Computed values

compound & space group & functional & elastic constant C44 [GPa] & Poisson's ratio (Hill average) & longitudinal speed of sound in a polycrystal [km/s] & transverse speed of sound in a polycrystal [km/s] & elastic Debye temperature [K] \\
\hline
MgAuZn2 & I-4m2 & PET-MAD-S 1.6 (machine-learned potential) & 31.14 & 0.390 & 3.464 & 1.470 & 196.6 \\